Y3Ge3Si2 (Fdd2)
functional: r2SCAN meta-GGA
second-largest principal plasma energy ħω_p as a fraction of the largest: 0.73
solar absorptance αs (flat surface): 47 %
visible light transmission (VLT) at 200 nm film thickness: 0.00 %
LSPR quality factor −ε′/ε″ (λ = 555 nm): 0.00
R(555 nm): 52 %
absolute reflectance anisotropy between polarizations at 555 nm: 2 points

VTe4 (P4/mcc)
functional: r²SCAN+rVV10
largest atom-resolved magnetic moment: 1.83 μB
magnetization: 0.00 T
energy of the lowest non-ferromagnetic order relative to the ferromagnetic state: -58 meV per magnetic atom

TaO(PO4) (Pnma)
functional: HSE06 hybrid DFT
heat of formation: -2.73 eV per atom

α-GeSe (Pnma), temperature: 600, bands: hse06, carriers: holes, doping: 19
functional: phonons at Γ and the response to a field (r²SCAN+rVV10)
total (electronic + ionic) dielectric constant passed to AMSET: 19.1
effective polar optical phonon energy ħω_po: 26 meV

CuMg30MnO32 (P4/mmm)
functional: r²SCANh
energy gap at the r²SCANh level: 1.45 eV

ScTiN2 (R-3m), wavelength: 633, thickness: 10
functional: r²SCAN, for the best-conducting or the mean polarisation
lowest plasmon energy (best-conducting or mean polarization): 1.98 eV

Na2Sr2Ag15 (R-3m), (02-21) surface
functional: DFT (PBEsol)
γ_surf: 0.85 J/m^2

Sr2Ni10H (Cmmm)
functional: r2SCAN meta-GGA
heat of formation: 0.00 eV per atom

ordered ScCd0.25Zn0.75 (P4/mmm)
functional: r2SCAN meta-GGA
volume per atom: 19.3 Å^3/atom

NaAg2AsSe4 (I-42m)
functional: r²SCAN+rVV10
volume per atom: 26.5 Å^3/atom

K2PbO2 (P-1)
functional: r²SCAN+rVV10
volume per atom: 21.8 Å^3/atom

CdBe4Te5 (I-4), temperature: 900, bands: hse06, carriers: electrons, doping: 19
functional: AMSET without the carriers' screening of phonons (r²SCAN's bands fitted to HSE06's, with spin-orbit coupling)
μe (AMSET, 900 K): 28 cm2/V·s
AMSET-calculated n-type mobility at 900 K along the axis with the second-highest mobility: 26 cm2/V·s
fraction of electron scattering due to polar phonons in the pure crystal at 900 K: 87 %
Fröhlich scattering rate for electrons in the pristine material at 900 K: 105.2 per ps
AMSET-calculated mobility at 900 K for an electron concentration of 10¹⁹ cm⁻³: 22 cm2/V·s
electrical conductivity at an electron concentration of 10¹⁹ cm⁻³ and 900 K (AMSET): 36 S/cm